Simulation summary

cubic ordered BaSe0.25S0.75 in Pm-3m, cubic | PET-OMAD-S (machine-learned potential) | transverse wave speed cT in a polycrystalline solid 2.259 km/s | elastic Debye temperature θD 233.9 K
CsRbCl2 in P4/mmm | PET-OMAD-S (machine-learned potential) | transverse wave speed cT in a polycrystalline solid 1.522 km/s | elastic Debye temperature θD 149.9 K
tetragonal B2SbP in P-4m2, tetragonal | PET-OMAD-S (machine-learned potential) | transverse wave speed cT in a polycrystalline solid 4.255 km/s | elastic Debye temperature θD 576.2 K
cubic CdS in F-43m, cubic | PBEsol | transverse wave speed cT in a polycrystalline solid 1.899 km/s | elastic Debye temperature θD 218.9 K [experiment: CdS (P63mc): transverse speed of sound = 1.76 km/s; CdS (wurtzite, P63mc): Debye temperature = 220 K]
L12 Pt3Cu in Pm-3m, cubic | PET-OMAD-S (machine-learned potential) | transverse wave speed cT in a polycrystalline solid 1.973 km/s | elastic Debye temperature θD 273.3 K
La2AsP in P4/mmm | PBEsol | transverse wave speed cT in a polycrystalline solid 2.757 km/s | elastic Debye temperature θD 301.7 K
tetragonal InBN2 in P-4m2, tetragonal, biaxially strained by +0.5% in the (001) plane | PBEsol | transverse wave speed cT in a polycrystalline solid 4.203 km/s | elastic Debye temperature θD 648.1 K
tetragonal GaBP2 in P-4m2, tetragonal, biaxially strained by +2% in the (001) plane | PBEsol | transverse wave speed cT in a polycrystalline solid 4.650 km/s | elastic Debye temperature θD 607.5 K
cubic PbSn3Se4 in Pm-3m, cubic | PBEsol | transverse wave speed cT in a polycrystalline solid 2.110 km/s | elastic Debye temperature θD 233.7 K
cubic ordered NaBr0.75Cl0.25 in Pm-3m, cubic | PBEsol | transverse wave speed cT in a polycrystalline solid 2.055 km/s | elastic Debye temperature θD 232.8 K
tetragonal PtS, -0.75% strain applied along the [001] axis | PBEsol | transverse wave speed cT in a polycrystalline solid 1.790 km/s | elastic Debye temperature θD 229.1 K
rhombohedral Nb2TiB6 in R-3m, rhombohedral | PET-OMAD-S (machine-learned potential) | transverse wave speed cT in a polycrystalline solid 5.771 km/s | elastic Debye temperature θD 912.8 K
rhombohedral ordered AlP0.75As0.25 in R3m, rhombohedral | PBE | transverse wave speed cT in a polycrystalline solid 4.173 km/s | elastic Debye temperature θD 495.8 K
cubic ordered Rb0.75K0.25F in Pm-3m, cubic | PBEsol | transverse wave speed cT in a polycrystalline solid 2.047 km/s | elastic Debye temperature θD 245.3 K
tetragonal GaAlHgS4 in I-4, tetragonal | PBEsol | transverse wave speed cT in a polycrystalline solid 2.245 km/s | elastic Debye temperature θD 264.8 K
cubic ordered NaI0.25Cl0.75 in Pm-3m, cubic | PBEsol | transverse wave speed cT in a polycrystalline solid 2.159 km/s | elastic Debye temperature θD 243.4 K